Computed values

crystal & symmetry & theory & volume [Å³ per atom] \\
\hline
tetragonal Ga2Ca3O6 & I4/mmm & r2SCAN & 12.2 \\
monoclinic BiSrF7 & P21/m & r2SCAN & 13.7 \\